## pristine Mo(110), C atom (bonded to 3 H and N; one of 8 alike) of intact adsorbed Ti(NMe2)4, coverage 0.89 per nm²
r²SCAN ΔSCF on r²SCAN+rVV10 geometries results
remark: its lab check passed, but had no case like this; the hole is probably overscreened in this small cell; a charge-transfer final state, so the main line may lie higher
E_B(C 1s) (E_F = 0, calibrated to one experimental line): 286.29 eV